(001)-oriented anatase TiO2/ZrO2 superlattice, 5 + 1 cation layers per period, relaxed at zero stress, C2 by PBEsol (remark: not checked against measurements) => lowest zone-center optical phonon (36-atom cell, no LO-TO splitting) 35 cm-1, highest zone-center optical phonon (36-atom cell, no LO-TO splitting) 851 cm-1
superlattice of alternating (111) layers of rock-salt MgO and CaO, 3 + 1 cation planes per period, cell relaxed to zero stress, R-3m by PBEsol (remark: not checked against measurements) => lowest zone-center optical phonon (32-atom cell, no LO-TO splitting) 152 cm-1, highest zone-center optical phonon (32-atom cell, no LO-TO splitting) 633 cm-1